compound  space group  case  method  remark  isotropic ¹¹⁹Sn hyperfine coupling constant A_iso [MHz]  axial component b of the tin-119 hyperfine tensor (A∥ = A_iso + 2b) [MHz]
rutile SnO2  P42/mnm  N on O's site next to N on O's site, charge -1, spin 1/2, about Cs symmetry, nucleus: Sn with 5 O at 2.04 to 2.09 Å and 1 N at 2.10 Å, 2.1 Å from the atom with the most spin  PBEsol on HSE06 geometries  the isotropic part lacks core polarization  272  6.14